Formula & Symmetry & Theory & Result & measured \\
\hline
NaBaPtH3 & P63/mmc & hybrid DFT (HSE06) & calculated smallest direct gap 2.49 eV & - \\
SrPt2Ge2 & I4/mmm, #139 & DFT (r2SCAN) & magnetic moment per atom 0.00 μB/atom & - \\
Hf(CN2)2 & P2/m & r2SCAN+D4 & D_calc 4.01 g cm⁻³ & - \\
Mg3TeO6 & R3, #146 & DFT (r2SCAN) & D_calc 4.65 g cm⁻³; cohesion energy 4.77 eV/atom & Mg3TeO6 (R-3): density 4.45 g/cm³ (single crystal, X-ray density, X-ray diffraction) \\